Simulation summary

formula, method, remark, 0 K thermochemical threshold energy [eV]
gas-phase dissociative ionization e⁻ + Ir(MeCp)(C2H4)2 → Ir(C2H4)2 + MeCp⁺ + 2 e⁻, B2GP-PLYP-D3(BJ)//ωB97X-D3(BJ), not checked against measurements; a ground state's spin is unsure, 11.93